Simulation summary

When a Zn atom (bonded to 4 O; 3.30 Å from the defect) at interstitial H (charge -1; as H on metal; nearest metals In at 1.9 Å, In at 1.9 Å, Ga at 3.2 Å, Ga at 3.2 Å and Zn at 3.3 Å) in amorphous InGaZnO4 of low density (4.75 g/cm³) is calculated with LAK on r²SCAN geometries (remark: such values missed their lab check; a learned potential made the glass; usually not the lowest form at this charge; includes a lasting rearrangement of the glass), the QCC C_Q for Zn-67 is 19.4 MHz.